Calculated properties

Q: What does r2SCAN+U give for IrTi₃Sc₂O₁₂ (P321)?
A: The shear modulus G is 84 GPa and the elastic modulus (E) is 220 GPa.

Q: What does r2SCAN give for ZrCr₂YO₆ (P2₁)?
A: The shear modulus G is 97 GPa and the elastic modulus (E) is 251 GPa.

Task: estimate the r2SCAN+rVV10 result for Hg₄Po₃Te (P3₁21).
Answer: shear modulus G 13 GPa and elastic modulus (E) 34 GPa

Q: What does r2SCAN give for Ni₃ScB (Pm3̄m)?
A: The shear modulus G is 38 GPa and the elastic modulus (E) is 108 GPa.